[HSEsol] Sr₂MnFeO₆ in P4/mmm, biaxially strained by +1.6% in the (100) plane: net magnetic moment = 0.70 μB/atom
[PBE] NiCoIn in P6₃/mmc, using the NiAuIn cell parameters: net magnetic moment = 0.55 μB/atom
[PBE] Mn₃AlC in Pm3̄m, under 10 GPa pressure: net magnetic moment = 0.76 μB/atom; vs measured: Mn3AlC (Pm-3m) at ambient pressure: saturation moment per atom 0.756 μB
[PBE] HfTi₂VO₈ in Cm, biaxially strained by +1.5% in the (001) plane: net magnetic moment = 0.08 μB/atom